At the DSH level, tetragonal zircon BiVO4 (I41/amd) shows a calculated energy gap of 4.55 eV.